Computed values

compound & system & method & remark & long-range E$_m$ from the lowest-energy site in the +1 charge state [eV] \\
\hline
interstitial H in amorphous In-W oxide (In:W = 14:1) & 156-atom sample no. 3 & DD-PBE0 & a learned potential made the glass; the activation energy is too high, to judge by measurements on In-Ga-Zn oxides & 1.34 \\